orthorhombic TaNbBi<sub>2</sub> (Pmm2), (010)-plane biaxial strain: +2%, cell clamped out of plane
functional: PET-MAD-S 1.6 (machine-learned potential)
remark: without LO-TO splitting
highest zone-center phonon: 212 cm⁻¹

Ta5Ru (Cmmm)
functional: PBEsol
remark: without LO-TO splitting
highest zone-center phonon: 201 cm⁻¹

tetragonal ScAgCr<sub>2</sub>O<sub>8</sub> (I-4m2)
functional: PET-OMat-S (machine-learned potential)
remark: without LO-TO splitting
highest zone-center phonon: 864 cm⁻¹

cubic BaOsO<sub>3</sub> (Pm-3m), external pressure of 16 GPa
functional: HSE06
remark: without LO-TO splitting
highest zone-center phonon: 698 cm⁻¹

orthorhombic GaBP<sub>2</sub> (Pmc2<sub>1</sub>)
functional: PET-OMAD-S (machine-learned potential)
remark: without LO-TO splitting
highest zone-center phonon: 702 cm⁻¹

LaNi2Si (R-3m)
functional: HSE06
remark: without LO-TO splitting
highest zone-center phonon: 355 cm⁻¹

GeSn3O8 (Pmmm)
functional: r²SCAN
remark: without LO-TO splitting
highest zone-center phonon: 825 cm⁻¹

In3Al3P2Sb4 (P3m1)
functional: HSE06
remark: without LO-TO splitting
highest zone-center phonon: 421 cm⁻¹

NiAs-type NbS (P63/mmc)
functional: PET-MAD-S 1.6 (machine-learned potential)
remark: without LO-TO splitting
highest zone-center phonon: 378 cm⁻¹

trigonal PbSiCSn (P3m1)
functional: HSE06
remark: without LO-TO splitting
highest zone-center phonon: 828 cm⁻¹

rhombohedral WTi<sub>2</sub>VC<sub>4</sub> (R3m)
functional: MACE-MPA-0 (machine-learned potential)
remark: without LO-TO splitting
highest zone-center phonon: 705 cm⁻¹

cubic KAg<sub>3</sub>ZrSe<sub>4</sub> (P-43m)
functional: PBEsol
remark: without LO-TO splitting
highest zone-center phonon: 289 cm⁻¹